DFT results

compound	space group	system	theory	remark	result
Ta2NbC3	P-3m1, trigonal	neutral Nb vacancy (VNb), 24-atom cell, from the pure elements	PBE	doubtful: it includes the strain energy of another functional's geometry	formation energy 4.26 eV
BaCu2As2	I4/mmm, tetragonal	Cu-site Ag (AgCu), 1 in 10	PBEsol	-	lattice constant a 4.252 Å; lattice constant c 11.20 Å; mean distance from the doped site to its 4 nearest neighbours 2.614 Å; change in volume per atom 0.791 %
TiCrN2	P-6	-	PET-OMat-S (machine-learned potential)	-	shear modulus (Hill average) 117.3 GPa; Young's modulus (Hill average) 302.1 GPa; elastic constant C11 403.2 GPa; elastic constant C12 212.1 GPa; elastic constant C13 102.7 GPa; elastic constant C33 493.8 GPa
CaMg3H8	Immm, orthorhombic	Mg-site Ga (GaMg) (site 1 of 2), 1 in 6	PBE	doubtful	net spin moment of the cell 0.481 μB; largest spin moment on one atom 0.082 μB
palladium diphosphide (PdP2)	C2/c, monoclinic	-	PBEsol	-	shortest distance between two atoms 2.216 Å
SiGe3O8	P-4m2, tetragonal	-	PBEsol	doubtful: it includes the strain energy of another functional's geometry	energy of mixing from SiO2 and GeO2 in the Fd-3m structure 6.359 meV/atom
TiNbSi4	F222, orthorhombic	(110) surface plane, 8.3 Å film	PET-MAD-S 1.6 (machine-learned potential)	-	surface energy 2.58 J/m²
MgCdZnO3	P3m1, trigonal	neutral Cd vacancy (VCd) (site 1 of 2), 36-atom cell, from the pure elements	r2SCAN	-	formation energy 5.55 eV
LiSbTi2S6	R3, rhombohedral	neutral Ti vacancy (VTi) (site 1 of 2), 30-atom cell	PBE	doubtful: the moment doesn't fit the electron count, so bands are partly filled on this k-mesh	calculated gap between filled and empty levels 0.000 eV
Bi2Sb2Se3Te3	C2/m, monoclinic	-	r2SCAN+D3(BJ)	-	volume 30.9 Å³ per atom
Cd2SeS	Pmn2_1, orthorhombic	(100) surface plane, 8.6 Å film	HSE06@PBE	-	electron affinity 4.14 eV
Al6AsP5	P31m, trigonal	-	r2SCAN	doubtful: it includes the strain energy of another functional's geometry	formation energy -0.73 eV per atom